Computed values

formula & space group & system & functional & remark & result \\
\hline
the reaction Al(C2H5)(Cp)* → Al(C2H5)* + (Cp)* on Al-terminated Ni2Al3(10-11) & - & - & rev-vdW-DF2 & the saddle has no imaginary mode on a rigid slab & d$_{TS}$(Al-C), breaking bond 2.67 Å; q$_{Bader}$(ads) at the TS -1.71 e; zero-point energy contribution to the forward activation barrier -0.01 eV \\
alpha-cristobalite SiO$_2$ (101) surface carrying 4.9 × 10¹⁴ single silanols/cm² & - & band of the O-H stretch of weakly hydrogen-bonded OH bonded to Si (the lower in wavenumber of 2 such; one mode per cell) at the reacting site before the step O-H* + HfCp(NMe2)3 → O-Hf(NMe2)3* + CpH, 1.6 nm² per periodic cell & DFT (PBEsol) & such values missed their lab check in r2SCAN+rVV10 & harm. freq. 3493 cm^-1 \\
rock-salt TaC & Fm-3m & Nb migration by the vacancy mechanism, path: the lowest for long-range travel, on Ta's site, paired with a vacancy of Ta & DFT (r2SCAN) & a rival form or path lies close; not checked against measurements & activation volume for migration (positive when the barrier increases with pressure) 7.7 Å3; dE_m/dε for in-plane biaxial strain, (001) plane (ε > 0 in tension, min. over orientations) -448 meV/%; strain derivative of the migration barrier for biaxial strain in the (001) plane (tensile positive), maximum over orientations -175 meV/%; minimum strain derivative of the migration barrier over orientations, uniaxial stress along [100] (tensile strain positive) -190 meV/%; max. dE_m/dε over orientations (uniaxial stress ∥ [100], tensile ε > 0) 41 meV/% \\
low-density a-InGaZnO$_4$ model with ρ = 4.75 g·cm⁻³ & - & O atom (bonded to 3 In and 1 Zn; 2.61 Å from the defect) at an O vacancy (charge +2; the missing O was bonded to 2 In and 1 Ga; nearest metals Ga at 2.1 Å, In at 2.3 Å, In at 3.2 Å, In at 3.2 Å and Zn at 4.0 Å) & DFT (r2SCAN) & such values missed their lab check; a learned potential made the glass; includes a lasting rearrangement of the glass & ¹⁷O quadrupole coupling constant (C_Q) -3.16 MHz; EFG tensor asymmetry 0.53 \\
sinoite (Si$_2$N$_2$O) & - & titanium atom occupying a silicon lattice site, total magnetization (μB): 1 for q = -1, 2 for q = -2 & hybrid DFT (HSE06) & one charge is never the lowest (negative U); such values missed their lab check & energy released on relaxing charge state -1 from the equilibrium geometry of charge state -2 to its own 0.90 eV; mean number of phonons emitted (Huang–Rhys factor) on relaxing in charge state -1 from the charge -2 geometry 16; effective phonon energy at charge -1, -1/-2 configuration coordinate 48 meV; energy released on relaxing charge state -2 from the equilibrium geometry of charge state -1 to its own 0.83 eV; mean number of phonons emitted (Huang–Rhys factor) on relaxing in charge state -2 from the charge -1 geometry 15; effective phonon energy at charge -2, -1/-2 configuration coordinate 44 meV \\
ordered Hf$_{0.5}$Zr$_{0.5}$O$_2$ & Pc & silicon atom occupying a hafnium lattice site adjacent to a tungsten atom occupying a hafnium lattice site, polar orthorhombic phase, Hf and Zr in alternate (001) planes, charge -1, spin 3/2, about C1 symmetry, nucleus: O with 1 Zr at 2.09 Å, 1 W at 2.13 Å and 1 Hf at 2.14 Å, 2.13 Å from the atom with the most spin & hybrid DFT (HSE06) & - & ¹⁷O A$_{iso}$ 1.90 MHz; ¹⁷O dipolar hyperfine coupling T (A∥ = a$_{iso}$ + 2T) 1.70 MHz; Voronoi spin population of the atom 0.099 electrons; s-orbital spin population in the atom's PAW sphere -0.001 electrons; site-projected net spin of p character (PAW sphere) 0.019 electrons \\
ordered AlSb$_{0.125}$As$_{0.875}$ & F$\bar{4}$3m & carbon atom occupying an aluminum lattice site, ordered alloy, 16e site, 3 As + 1 Sb neighbours at a mean 2.49 Å & r2SCAN with HSE06 band edges & this method missed its lab check & (+/0) charge transition level above the VBM 1.15 eV; (+/0) charge transition level below the CBM 0.50 eV \\
sapphire (Al$_2$O$_3$) & - & hafnium atom occupying an aluminum lattice site adjacent to a hafnium atom occupying an aluminum lattice site, charge -1, spin 1/2, about Ci symmetry, nucleus: O with 2 Al at 1.74 to 1.83 Å and 2 Hf at 2.09 to 2.11 Å, 2.09 Å from the atom with the most spin, mean of 2 alike & hybrid DFT (HSE06) & - & smallest-magnitude principal value of the ¹⁷O hyperfine tensor 4.03 MHz; ¹⁷O HFC principal value A$_{ii}$ (second largest in magnitude) 4.34 MHz; largest-magnitude principal value of the ¹⁷O hyperfine tensor -7.34 MHz; core-polarization contribution to the ¹⁷O isotropic hyperfine coupling constant 2.90 MHz \\